* Ge5Si4Sn in Cm, No. 8: DFT (LDA) calculated band gap 0.22 eV
* TaNbTiN3 in P-6: DFT (LDA) calculated band gap 0.00 eV
* calcite-type BGaO3 in R-3c, No. 167: DFT (LDA) m_e* 0.63 m0
* Co2FePd in Pmm2, No. 25: LDA (VWN) net spin moment 1.55 Bohr magnetons per atom
* MnBiTe3 in C2/m, +4.5% shear strain between [001] and [010]: DFT (LDA) net spin moment 0.00 Bohr magnetons per atom
* Nb3Ni3GeSi2 in P-62m, at 12 GPa: DFT-PBEsol calculated band gap 0.00 eV
* NbSe2, sheet, +1.2% uniaxial strain in its plane, at right angles to a shortest lattice vector: rSCAN D(E) averaged from about 0.2 eV below to about 0.2 eV above E_F 0.861 states/eV per atom
* Pb2S3SeSn2 in Cm, No. 8: DFT-PBEsol V/N 25.2 Å³/atom
* SSn in P-6m2, No. 187: MACE-MPA-0 (machine-learned potential) C44 18.91 GPa, Poisson's ratio ν_H in the Hill approximation 0.362, longitudinal acoustic velocity (polycrystalline average) 3.682 km/s, transverse sound velocity v_t of the polycrystalline aggregate 1.712 km/s, Debye temperature derived from elastic moduli 196.1 K; vs measured: SSn (Pnma): Poisson's ratio = 0.37 (ultrasonic pulse echo), longitudinal speed of sound = 3715 m/s (ultrasonic pulse echo), transverse speed of sound = 1701 m/s (ultrasonic pulse echo); SSn (phase not stated): Debye temperature = 270 K (80 K)
* cinnabar-type HgTe, +1.5% equibiaxial strain in (0001): DFT-PBEsol calculated band gap 0.33 eV; vs measured: unstrained HgTe (zincblende, F-43m): band gap = 0.0 eV (298 K, zero-gap, direct)
* CrO6Sr2Ti in P4/mmm, No. 123, -2.25% equibiaxial strain in (001): DFT-PBE calculated band gap 0.00 eV
* GeSb2Te4, isolated sheet: DFT-PBE electron affinity (EA) 4.17 eV